compound, symmetry, method, 6d-projected electron count per Pu site in the occupied bands, mean energy of the filled plutonium 6d states measured from the valence band edge [eV], 5f-projected electron count per Pu site in the occupied bands, mean energy of the filled plutonium 5f states measured from the valence band edge [eV], 2p-projected electron count per O site in the occupied bands, mean energy of the filled oxygen 2p states measured from the valence band edge [eV]
Na2PuO4, Pbam, r²SCAN+U, 1.6, -3.69, 4.7, -1.99, 4.6, -2.62